Calculated properties

When V₂Fe (I4/mmm, No. 139) is calculated with LDA, the density of states within about 0.2 eV of the Fermi level is 1.096 states/eV per atom, the mean Fermi velocity is 2.717 10⁵ m/s, the spin polarisation near the Fermi level is 12.48 % and the largest spin moment on one atom is 0.169 μB.

When CsNiO₂ (Cmcm, No. 63) (no spin) is calculated with WC (remark: doubtful: it includes the strain energy of another functional's geometry), the energy relative to the ferromagnetic start is 53.99 meV per Ni atom.